Computed values

r2SCAN+rVV10 run on BiCaNa in P4/nmm, No. 129 finished: Wulff-shape surface energy Σγ_hkl A_hkl/ΣA_hkl = 0.38 J/m^2, elongation of the equilibrium morphology = 1, sphericity (Wulff construction) = 0.89, E_f of a 5 nm nanoparticle = -0.601 eV per atom
r2SCAN+rVV10 run on In2Sb4SnZn in I-4, No. 82 finished: Wulff-shape surface energy Σγ_hkl A_hkl/ΣA_hkl = 0.63 J/m^2, proportion of the equilibrium particle surface occupied by the dominant facet type = 40 %, flatness of the Wulff construction = 1, elongation of the equilibrium morphology = 1.01, sphericity (Wulff construction) = 0.96, E_f of a 5 nm nanoparticle = 0.023 eV per atom
r2SCAN run on TiW7 in Im-3m, No. 229 finished: Wulff-shape surface energy Σγ_hkl A_hkl/ΣA_hkl = 3.51 J/m^2, flatness of the Wulff construction = 1, elongation of the equilibrium morphology = 1, sphericity (Wulff construction) = 0.96, E_f of a 5 nm nanoparticle = 0.374 eV per atom
PBEsol run on HfIrGa in P-62m finished: Wulff-shape surface energy Σγ_hkl A_hkl/ΣA_hkl = 2.02 J/m^2, flatness of the Wulff construction = 1.257, elongation of the equilibrium morphology = 1, sphericity (Wulff construction) = 0.95, E_f of a 5 nm nanoparticle = -0.586 eV per atom
r2SCAN run on O12P3ScW in R-3, No. 148 finished: Wulff-shape surface energy Σγ_hkl A_hkl/ΣA_hkl = 0.82 J/m^2, proportion of the equilibrium particle surface occupied by the dominant facet type = 57 %, flatness of the Wulff construction = 1, elongation of the equilibrium morphology = 1.25, sphericity (Wulff construction) = 0.91, E_f of a 5 nm nanoparticle = -2.510 eV per atom
r2SCAN+rVV10 run on Sc3InO in Pm-3m finished: Wulff-shape surface energy Σγ_hkl A_hkl/ΣA_hkl = 1.472 J/m^2, proportion of the equilibrium particle surface occupied by the dominant facet type = 39 %, flatness of the Wulff construction = 1, elongation of the equilibrium morphology = 1, sphericity (Wulff construction) = 0.95, E_f of a 5 nm nanoparticle = -1.449 eV per atom
r2SCAN run on B2Co7Sc3 in P63/mmc, No. 194 finished: Wulff-shape surface energy Σγ_hkl A_hkl/ΣA_hkl = 2.29 J/m^2, proportion of the equilibrium particle surface occupied by the dominant facet type = 24 %, flatness of the Wulff construction = 1, elongation of the equilibrium morphology = 1.02, sphericity (Wulff construction) = 0.97, E_f of a 5 nm nanoparticle = -0.124 eV per atom
r2SCAN run on InO2Pb in R-3m, No. 166, face: (0 0 1) (remark: with most of the surface rearranged) finished: Wulff-shape surface energy Σγ_hkl A_hkl/ΣA_hkl = 0.50 J/m^2, proportion of the equilibrium particle surface occupied by the dominant facet type = 79 %, flatness of the Wulff construction = 1.35, elongation of the equilibrium morphology = 1, sphericity (Wulff construction) = 0.84, E_f of a 5 nm nanoparticle = -1.317 eV per atom